Ca3O2(OH)2 [R-3m], (0001) surface | HSE06, with the vacuum from r2SCAN+rVV10 | HSE06 depth of the valence band maximum below the vacuum level 5.05 eV | electron affinity χ calculated with HSE06 -0.88 eV
ZnGaON [P3m1], (11-20) surface | HSE06, with the vacuum from r2SCAN | HSE06 depth of the valence band maximum below the vacuum level 6.61 eV | electron affinity χ calculated with HSE06 3.97 eV
chalcopyrite ZnGeP$_2$ [I$\bar{4}$2d], (110) surface | HSE06, with the vacuum from r2SCAN+rVV10 | HSE06 depth of the valence band maximum below the vacuum level 5.66 eV | electron affinity χ of the lowest-energy surface calculated with HSE06 3.79 eV; vs expt.: ZnGeP2 (I-42d): electron affinity 3.58 eV